First-principles data

We ran B3LYP-D4/C-PCM on the second intermediate in the aqueous cleavage of the Si-C bond of SiF3-CH3 (a cluster model of a low-k organosilicate) by water (helped by ethylenediamine) (3 further explicit waters, etchant at 1 mol/L, associative path; at this point: adduct) and found that its interatomic distance r(Si-C) for the bond to the departing group is 1.918 Å. When the reaction O-H* + MoO2Cl2 → O-MoOCl2(OH)* at a full inhibitor layer of aniline (bound by aniline + OH* → C6H6N* + H2O; 3.9 per nm²), less one molecule per cell, on amorphous Ta₂O₅ surface bearing 4.7 OH groups per nm² (in-plane cell area 1.27 nm²) is calculated with r2SCAN+rVV10 (remark: an unconfirmed saddle; one patch of a glass that a learned potential made; the slab has a lower form), the shorter active H-O distance in the transition state is 1.19 Å, the TS H···O distance, longer reacting contact is 1.26 Å and the Mo–O distance between the reacting atoms in the transition state is 2.24 Å. We ran ωB97M-V/SMD//B3LYP-D4 with no outer waters on the reaction [BF(OH)₃]⁻ + HF ⇌ [BF₂(OH)₂]⁻ + H₂O in aqueous solution (remark: not checked against measurements, and ωB97M-V/SMD's mean absolute error on binding constants is 8.1 log units) and found that its log K at 25 °C is 9.1 and its standard Gibbs free energy of reaction at 25 °C is -51.9 kJ/mol. When the reaction RuO4 → RuO3* + O* at a full inhibitor layer of 3-hexyne (bound by hexyne → C6H9* + ½ H2; 3.2 per nm²) on bare ruthenium(0001) (A = 1.57 nm², P = 10 Pa) is calculated with transition-state theory on rev-vdW-DF2//r2SCAN+rVV10 (remark: not checked against measurements; from a constrained structure, not a true saddle; its electronic state is in doubt; the top may be a constrained point on the way into the layer; with estimated vibrations), the base-10 logarithm of the reverse rate coefficient in s⁻¹ at 250 °C is -11.6 and the log10 of the reaction probability at 250 °C is -0.1. When the dissociation of adsorbed CH₂CCHCCH into adsorbed CHCCHCCH and H on the Al/Ir-terminated IrAl(110) surface is calculated with harmonic transition-state theory on rev-vdW-DF2 (remark: this method missed its lab check on barriers), the log10 of the forward rate coefficient in s⁻¹ at 200 °C is 8.7, the log10 of the forward rate coefficient in s⁻¹ at 300 °C is 9.4, the log10 of the forward rate coefficient in s⁻¹ at 400 °C is 10.0, the log10 of the reverse reaction rate per site in s⁻¹ at unit coverages and 300 °C is 6.9 and the log10 of the reactive sticking coefficient at 300 °C is 0.0. When the aqueous cleavage of the W-O bond of WO2(OH)-OWO2OH (a cluster model of WO3) by NH2OH (by its O) (3 further explicit waters, etchant at 1 mol/L, a path on which the metal first binds the new group) is calculated with PBE0-D3(BJ)/SMD//B3LYP-D4 (remark: this method missed its lab check; no saddle was found, so a constrained structure stands in for it; in ωB97M-V/SMD it lies below a neighboring minimum, so is no barrier from that side; includes the metal's uptake of water; the metal may hold too few waters; forms with a further bridge, which can be much lower, were left out), the Gibbs free energy of TS3 (W-O bond cleavage) relative to the separated reactants at 25 °C is 6.2 kJ/mol. When the ligand transfer F* + GeCl4 → Cl* + GeFCl3, which hands Cl to a top Zn atom (originally bonded to 4 F and 1 O) on F-terminated wurtzite ZnO(101̄0) with 11.9 F/nm² (1.34 nm² slab cell) is calculated with ωB97M-V//r2SCAN+rVV10 (remark: not checked against measurements; the surface is metastable, as it has a lower form), the binding energy of the reactant on the surface before reaction (negative if bound) is -0.57 eV, the E_rxn, isolated reactants to isolated products is -0.43 eV, the ΔE_rxn (separated reactants → adsorbed products, before desorption) is -0.94 eV and the desorption energy (E_des) of the gas-phase product is 0.51 eV. When orthorhombic antipolar HfO₂ (space group No. 61, Pbca) containing uncompensated oxygen vacancies on 6.25% of the O sublattice (fully relaxed Hf₃₂O₆₀ supercell) is calculated with LDA (remark: not checked against measurements), the ΔE relative to the polar Pca2_1 phase is -19.2 meV per formula unit.